[DFT (r2SCAN)] Ge at the Mo/β-Si3N4 coincidence phase boundary, (110) plane of Mo against (0001) plane of β-Si3N4, one solute atom per 1.05 nm², matched at 15:2 surface cells, rotated by 19.5°, Si3N4 strained by 3.6% and 1.5% (remark: this method missed its lab check; an idealized interface, with no sites tried inside the Si3N4; the fracture surfaces are metastable): effect of solute on work of separation, per solute atom, Rice-Wang (positive = cohesion-enhancing, negative = embrittling), Mo-side fracture surface carrying the solute = -0.81 eV, solute-induced change in work of separation, with the solute on the Mo side after fracture = -0.12 J/m²
[RPBE] W substituting for Al at the coincidence interface of Al-terminated θ-CuAl2(001) with Ti(0001), one solute atom per 1.08 nm², matched at 3:15 surface cells, rotated by 15°, Ti strained by 0.1% and -3.6% (remark: the same calculation in r2SCAN missed its lab check; an idealized interface, with no sites tried inside the Ti; the partner has distorted; the interface was relaxed in a higher electronic state; the conductor would break within itself first; the fracture surfaces are metastable): effect of solute on work of separation, per solute atom, Rice-Wang (positive = cohesion-enhancing, negative = embrittling), Ti-side fracture surface carrying the solute = 2.16 eV
[RPBE] V at the coincidence interface of Cu(111) with Ru(0001), one solute atom per 0.72 nm², matched at 13:12 surface cells, rotated by 16.1°, Ru strained by -2.7% and -2.7% (remark: the same calculation in r2SCAN missed its lab check; an idealized interface, with no sites tried inside the Ru; the conductor would break within itself first): effect of solute on work of separation, per solute atom, Rice-Wang (positive = cohesion-enhancing, negative = embrittling), Ru-side fracture surface carrying the solute = 0.39 eV
[RPBE] tin at the coincidence-lattice interface of molybdenum (110) with the tantalum-terminated (0001) face of WC-type TaN, one solute atom per 1.05 nm², matched at 15:14 surface cells, rotated by 0.4°, TaN strained by 1.4% and -0.7% (remark: the same calculation in r2SCAN missed its lab check; an idealized interface, with no sites tried inside the TaN): Rice-Wang change in cleavage work per impurity atom (negative when embrittling), impurity left on the TaN side of the cleaved interface = -1.54 eV
[DFT (r2SCAN)] Ir-site Ag at the [1-10] symmetric tilt Σ3 (112) grain boundary in CsCl-type IrAl, one solute atom per 0.88 nm² (remark: not checked against measurements): Rice-Wang embrittlement energy per solute atom, signed negative for embrittlers and positive for cohesion enhancers, solute at its lowest-energy site on either fracture surface = -1.26 eV, Δ(2γ_int), solute at its most stable site on either fracture surface = -0.23 J/m², FS segregation energy of the solute from a substitutional site in bulk IrAl, minimum-energy site on either fracture surface (negative = bound) = -2.02 eV
[DFT (PBEsol)] substitutional As on Si sites at the MoSi2(110)/TaN(0001) interface (tetragonal MoSi2, N-terminated WC-type TaN), one solute atom per 0.71 nm², matched at 4:9 surface cells, rotated by 0.1°, TaN strained by 2.8% and 2.5% (remark: the same calculation in r2SCAN missed its lab check; an idealized interface, with no sites tried inside the TaN; the fracture surfaces are metastable): Rice-Wang change in cleavage work per impurity atom (negative when embrittling), impurity left on the MoSi2 side of the cleaved interface = -1.17 eV
[DFT (r2SCAN)] tantalum at the coincidence-lattice interface between Ru(0001) and the N-terminated (0001) face of WC-type TaN, one solute atom per 1.01 nm², matched at 16:13 surface cells, rotated by 13.9°, TaN strained by 2.2% and 2.2% (remark: this method missed its lab check; an idealized interface, with no sites tried inside the TaN; the fracture surfaces are metastable): effect of solute on work of separation, per solute atom, Rice-Wang (positive = cohesion-enhancing, negative = embrittling), Ru-side fracture surface carrying the solute = 1.29 eV, solute-induced change in work of separation, with the solute on the Ru side after fracture = 0.20 J/m²
[DFT (PBEsol)] Ge at the Cu Σ11 (113) symmetric tilt GB with [1-10] tilt axis (fcc), one solute atom per 0.85 nm² (remark: only its sign in r2SCAN was checked against measurements): Rice-Wang embrittlement energy per solute atom, signed negative for embrittlers and positive for cohesion enhancers, solute at its lowest-energy site on either fracture surface = -0.73 eV
[RPBE] NiSi2(111)/α-quartz SiO2(0001) coincidence interface with Si and O terminations respectively, As on a Si site, one solute atom per 0.88 nm², matched at 7:4 surface cells, rotated by 19.1°, SiO2 strained by 2.4% and 2.4% (remark: the same calculation in r2SCAN missed its lab check; an idealized interface, with no sites tried inside the SiO2; the partner has distorted; the conductor would break within itself first; the bare oxygen-rich face may have a lower form): Rice-Wang change in cleavage work per impurity atom (negative when embrittling), impurity left on the NiSi2 side of the cleaved interface = -0.72 eV
[RPBE] V at the Rh/α-Al2O3 coincidence phase boundary, (111) plane of Rh against the Al-terminated (0001) plane of α-Al2O3, one solute atom per 0.75 nm², matched at 3:1 surface cells, rotated by 30°, Al2O3 strained by -2.2% and -2.2% (remark: the same calculation in r2SCAN missed its lab check; an idealized interface, with no sites tried inside the Al2O3; the cell's two interfaces act on each other across the thin layer): effect of solute on work of separation, per solute atom, Rice-Wang (positive = cohesion-enhancing, negative = embrittling), Rh-side fracture surface carrying the solute = -0.02 eV
[DFT (PBEsol)] Ru at an Al site of the [1-10] Σ3 (112) symmetric tilt grain boundary in ordered L1_2 Al3Sc, one solute atom per 1.64 nm² (remark: not checked against measurements; the cut leaves faces that lie above the crystal's plain ones): change in ideal work of separation per segregant atom, Rice-Wang thermodynamic model, segregant remaining at its as-fractured site (negative if embrittling) = 1.41 eV
[DFT (PBEsol)] Ru solute at the Σ9(221)[1-10] STGB in fcc Ir, one solute atom per 0.89 nm² (remark: only its sign in r2SCAN was checked against measurements): Rice-Wang embrittlement energy per solute atom, signed negative for embrittlers and positive for cohesion enhancers, solute at its lowest-energy site on either fracture surface = -0.07 eV
[RPBE] interstitial N at the coincidence interface of NiAl(110) with N-terminated wurtzite AlN(000-1), one solute atom per 0.93 nm², matched at 8:11 surface cells, rotated by 12.4°, AlN strained by 3.7% and -2.7% (remark: the same calculation in r2SCAN missed its lab check; an idealized interface, with no sites tried inside the AlN; on the faces it's nearly two separate defects; the conductor would break within itself first): Rice-Wang change in cleavage work per impurity atom (negative when embrittling), impurity left on the NiAl side of the cleaved interface = 0.02 eV
[RPBE] Al substituting for Si at the coincidence interface of C54 TiSi2(001) with Ta-terminated WC-type TaN(0001), one solute atom per 1.38 nm², matched at 7:19 surface cells, rotated by 4.2°, TaN strained by -1.2% and -1.8%, with a the shortest axis and c the longest (remark: the same calculation in r2SCAN missed its lab check; an idealized interface, with no sites tried inside the TaN; the conductor would break within itself first): Rice-Wang change in cleavage work per impurity atom (negative when embrittling), impurity left on the TaN side of the cleaved interface = 0.05 eV
[DFT (PBEsol)] P substituting for Mo at the coincidence interface of tetragonal MoSi2(110) with Ru(0001), one solute atom per 1.24 nm², matched at 7:19 surface cells, rotated by 4.2°, Ru strained by 1.6% and 1.3% (remark: the same calculation in r2SCAN missed its lab check; an idealized interface, with no sites tried inside the Ru; the conductor would break within itself first): effect of solute on work of separation, per solute atom, Rice-Wang (positive = cohesion-enhancing, negative = embrittling), Ru-side fracture surface carrying the solute = -2.75 eV
[RPBE] Cu on Sc sites at the coincidence-matched interface of N-terminated wurtzite AlN(000-1) with Al3Sc(111), one solute atom per 1.16 nm², matched at 4:13 surface cells, rotated by 13.9°, AlN strained by 3.2% and 3.2% (remark: the same calculation in r2SCAN missed its lab check; an idealized interface, with no sites tried inside the AlN; the conductor would break within itself first; the fracture surfaces are metastable): Rice-Wang change in cleavage work per impurity atom (negative when embrittling), impurity left on the Al3Sc side of the cleaved interface = 0.06 eV
[RPBE] Ta at the Ir(111)/α-quartz SiO2(0001) coincidence interface with O-terminated SiO2, one solute atom per 0.83 nm², matched at 13:4 surface cells, rotated by 13.9°, SiO2 strained by -0.4% and -0.4% (remark: the same calculation in r2SCAN missed its lab check; an idealized interface, with no sites tried inside the SiO2; the partner has distorted; may depend strongly on the coverage; the fracture surfaces are metastable; the bare oxygen-rich face may have a lower form): effect of solute on work of separation, per solute atom, Rice-Wang (positive = cohesion-enhancing, negative = embrittling), Ir-side fracture surface carrying the solute = 1.30 eV
[DFT (r2SCAN)] Ni at the Ir(111)/TiN(111) coincidence interface with N-terminated TiN, one solute atom per 1.02 nm², matched at 16:13 surface cells, rotated by 13.9°, TiN strained by 0.8% and 0.8% (remark: this method missed its lab check; an idealized interface, with no sites tried inside the TiN): effect of solute on work of separation, per solute atom, Rice-Wang (positive = cohesion-enhancing, negative = embrittling), Ir-side fracture surface carrying the solute = -0.92 eV, solute-induced change in work of separation, with the solute on the Ir side after fracture = -0.14 J/m²
[DFT (PBEsol)] interstitial F at the (112)[1-10] symmetric tilt grain boundary in C11b MoSi2, one solute atom per 0.82 nm² (remark: not checked against measurements; on the faces it's nearly two separate defects): Rice-Wang embrittlement energy per solute atom, signed negative for embrittlers and positive for cohesion enhancers, solute at its lowest-energy site on either fracture surface = -3.17 eV
[RPBE] Si→W substitution at the coincident-site-lattice interface of C54 TiSi2(001) and body-centered cubic Ta(110), one solute atom per 1.18 nm², matched at 6:15 surface cells, rotated by 10.7°, Ta strained by 1.6% and 0.2%, with a the shortest axis and c the longest (remark: the same calculation in r2SCAN missed its lab check; an idealized interface, with no sites tried inside the Ta; the conductor would break within itself first): effect of solute on work of separation, per solute atom, Rice-Wang (positive = cohesion-enhancing, negative = embrittling), Ta-side fracture surface carrying the solute = 2.02 eV
[DFT (r2SCAN)] Ta substitution for Cu at the (112)[1-10] symmetric tilt GB in CuAl2 (θ phase), one solute atom per 0.83 nm² (remark: not checked against measurements; may depend strongly on the coverage; the fracture surfaces are metastable): change in ideal work of separation per segregant atom, Rice-Wang thermodynamic model, segregant remaining at its as-fractured site (negative if embrittling) = 0.99 eV, ΔW_sep per unit area, no solute redistribution after cleavage = 0.19 J/m², surface segregation energy from a substitutional site in bulk CuAl2, solute left at its as-cleaved site (negative if bound) = -0.59 eV
[DFT (PBEsol)] F at the Al Σ11 (113) symmetric tilt GB with [1-10] tilt axis (fcc), one solute atom per 0.93 nm² (remark: only its sign in r2SCAN was checked against measurements): Rice-Wang embrittlement energy per solute atom, signed negative for embrittlers and positive for cohesion enhancers, solute at its lowest-energy site on either fracture surface = -1.48 eV
[RPBE] TaN (WC-type), (11-22) twin boundary, Al on Ta site, one solute atom per 0.84 nm² (remark: not checked against measurements): Rice-Wang embrittlement energy per solute atom, signed negative for embrittlers and positive for cohesion enhancers, solute at its lowest-energy site on either fracture surface = -1.11 eV
[RPBE] Cl solute atom at a CSL interface of Cu(111) and Mo(110), one solute atom per 1.11 nm², matched at 10:8 surface cells, rotated by 5.3°, Mo strained by 0.3% and -1.7% (remark: the same calculation in r2SCAN missed its lab check; an idealized interface, with no sites tried inside the Mo; the conductor would break within itself first): effect of solute on work of separation, per solute atom, Rice-Wang (positive = cohesion-enhancing, negative = embrittling), Cu-side fracture surface carrying the solute = -2.92 eV
[DFT (r2SCAN)] Zr at the coincidence interface of Cu(111) with Ti(0001), one solute atom per 0.66 nm², matched at 4:3 surface cells, rotated by 30°, Ti strained by -0.6% and -0.6% (remark: this method missed its lab check; an idealized interface, with no sites tried inside the Ti; the conductor would break within itself first): effect of solute on work of separation, per solute atom, Rice-Wang (positive = cohesion-enhancing, negative = embrittling), Cu-side fracture surface carrying the solute = -0.25 eV, solute-induced change in work of separation, with the solute on the Cu side after fracture = -0.06 J/m²
[DFT (PBEsol)] B at the coincidence interface of Cu(111) with cubic (3C) SiC(111) terminated by Si, one solute atom per 0.72 nm², matched at 13:9 surface cells, rotated by 13.9°, SiC strained by -1.4% and -1.4% (remark: the same calculation in r2SCAN missed its lab check; an idealized interface, with no sites tried inside the SiC; the conductor would break within itself first): effect of solute on work of separation, per solute atom, Rice-Wang (positive = cohesion-enhancing, negative = embrittling), Cu-side fracture surface carrying the solute = 0.67 eV
[RPBE] Zn segregated at the Σ9 (114)[1-10] symmetric tilt grain boundary in bcc W, one solute atom per 0.85 nm² (remark: only its sign in r2SCAN was checked against measurements): Rice-Wang embrittlement energy per solute atom, signed negative for embrittlers and positive for cohesion enhancers, solute at its lowest-energy site on either fracture surface = -1.67 eV